Compound  Space group  System  Functional  Remark  Result  measured
ordered TaWS0.5Se3.5  Pm  Cu_i^{0} defect, 24-atom cell  rVV10  -  DOS within ~0.4 eV of EF 0.421 states/eV per atom  -
Pd8SbSe2  C2/m  -  DFT-r2SCAN  -  computed band-gap energy 0.00 eV  -
L12 Co3Ti  -  Zr_Ti defect, 1 in 8  r²SCAN+rVV10  doubtful  DOS within ~0.4 eV of EF 0.749 states/eV per atom; spin polarization near the Fermi level -86.64 %; total spin magnetic moment of the cell 23.06 Bohr magnetons; largest on-site spin moment 1.370 Bohr magnetons  -
In3Zr5  P6_3/mcm  Va_Zr^{0} defect (8-fold site), 32-atom cell  DFT-HSE06  -  DOS within ~0.4 eV of EF 0.759 states/eV per atom  -
YbHg  Pm-3m  neutral Yb-on-Hg antisite, 32-atom cell  DFT-HSE06  doubtful  DOS within ~0.4 eV of EF 0.454 states/eV per atom  -
Ni4Pd2FeMn  P4/mmm  Cu_Pd defect (next to 4 Fe and 8 Ni), under +0.5% of biaxial strain in the (001) plane, 25% Cu  DFT-PBEsol  -  lattice constant a 3.660 Å; lattice parameter c 7.027 Å; average distance from the dopant site to its 12 nearest neighbors 2.509 Å; atomic volume change ΔΩ/Ω0 -1.840 %  -
Bi2Sc2Sb2Te9  -  Sb_Te^{0} defect (site 8 of 9) in a sheet, 30-atom cell, from the pure elements  r²SCAN+rVV10+SOC  doubtful: it includes the strain energy of another functional's geometry  formation energy 0.96 eV  -
stannite-type SnCdCu2Te4  -  Zr_Cd defect, 1 in 4  DFT-HSE06  -  computed HOMO-LUMO gap 0.000 eV  -
Au2CuZn4  R-3m  neutral Cu vacancy, 28-atom cell  HISS  doubtful  DOS within ~0.4 eV of EF 0.205 states/eV per atom  -
AgCu3  R-3m  (11-20) surface, 4.0 Å film  r²SCAN+D3(BJ)-ATM  doubtful: it includes the strain energy of another functional's geometry  surface energy σ 1.66 J/m^2  -
wurtzite-derived ZnSiN2  -  In_Zn defect, 1 in 8  DFT-PBEsol  -  energy of substitution 2.87 eV  -
Pb3Ti8SiN4  R-3m  -  BEEF-vdW  doubtful: it includes the strain energy of another functional's geometry  ΔEf -0.84 eV/atom  -
Ni11CoFe4  C2/m  Ni_Fe^{0} defect (next to 1 Co and 11 Ni), 48-atom cell, from the pure elements  PET-OMat-S (machine-learned potential)  -  formation energy 0.38 eV  -
Cs2NaYCl6  Fm-3m  neutral Cs vacancy, 30-atom cell, from the pure elements  MACE-MPA-0 (machine-learned potential)  -  formation energy 4.18 eV  -
AlCr3Mn2Se8  R-3m  Al_Cr^{0} defect, 28-atom cell  PBEsol+DMFT  -  largest persistent d-electron local moment in the paramagnet 4.758 Bohr magnetons; maximum short-time (τ = 0) d-shell moment 4.785 Bohr magnetons  -
Al3MnLa  Pm-3m  N_i^{0} defect, 40-atom cell, from the pure elements  DFT (LDA)  doubtful: it includes the strain energy of another functional's geometry  formation energy -1.42 eV  -
AlPdGd(10-10) surface  P-62m  12.4 Å film  DFT-r2SCAN  doubtful: it includes the strain energy of another functional's geometry  surface energy σ 1.38 J/m^2  -
Cu3NiCo3  R3m  Mn_Co defect (site 3 of 3), 16.7% Mn  DFT-r2SCAN  -  DOS within ~0.4 eV of EF 0.738 states/eV per atom; spin polarization near the Fermi level -59.06 %; total spin magnetic moment of the cell 13.25 Bohr magnetons; largest on-site spin moment 2.997 Bohr magnetons  -
WTa5  Cmmm  Va_Ta^{0} defect (next to 12 Ta and 2 W), 24-atom cell  TM  -  DOS within ~0.4 eV of EF 1.091 states/eV per atom  -
Sc2PdZn6  C2/m  -  DFT-r2SCAN  -  volume per atom 16.2 Å3/atom  -
rutile CrO2  P42/mnm  (100) surface, 6.6 Å film  vdW-DF-cx  -  DOS within ~0.2 eV of EF 0.411 states/eV per atom; spin polarization near the Fermi level 99.86 %; largest on-site spin moment 2.285 Bohr magnetons  -
HgAg2GeSe2Te2(110) surface  Fmm2  12.3 Å film  DFT-r2SCAN  doubtful: the cells may differ in a second way, such as a distortion that only some of them made, so their differences needn't come from the stated change  ionisation energy 5.72 eV  -
ordered Mg0.5Cd0.5Se0.75Te0.25  R3m  Br_Te defect, 1 in 4  DFT-HSE06  -  computed width of the largest electronic gap close to EF 1.695 eV; computed HOMO-LUMO gap 0.000 eV  -
Sc7BiO4S8  I4mm  -  rev-vdW-DF2  -  ΔEf -2.30 eV/atom  -
CuScBaSe3  P2_1/m  -  DFT-HSE06  -  ΔEf -1.72 eV/atom  -
ordered Cd0.2Hg0.8Te(100) surface  Imm2  9.2 Å film  DFT-HSE06  doubtful: the cells may differ in a second way, such as a distortion that only some of them made, so their differences needn't come from the stated change  computed band-gap energy 1.43 eV  bulk Cd0.2Hg0.8Te (alloy, F-43m): band gap = 0.16 eV (298 K, optical absorption)
Ta2Te2Se  -  Va_Te^{0} defect (site 1 of 2) in a sheet, 30-atom cell, from the pure elements  DFT-HSE06  doubtful: it includes the strain energy of another functional's geometry  formation energy 2.65 eV  -
LiO(001) surface  Pnma  6.2 Å film  r²SCAN+rVV10  -  surface energy σ 1.16 J/m^2  -
CaP  P-62m  Te_P defect (site 1 of 2), 1 in 18  SevenNet-l3i5+D3(BJ) (machine-learned potential)  -  energy of substitution -0.06 eV  -
NaCoNi2O6  C2/m  neutral O vacancy (site 1 of 2), 30-atom cell, from the pure elements  DFT-HSE06  -  formation energy 2.21 eV  -
Al3PdRh2Hf3  P-62m  -  DFT-HSE06  -  DOS within ~0.2 eV of EF 0.358 states/eV per atom  -
ordered Ga0.5Al0.5N  R3m  S_N defect (next to 1 Al and 3 Ga), 1 in 16  PBEsol+D3  doubtful: it includes the strain energy of another functional's geometry  energy of substitution 2.53 eV  -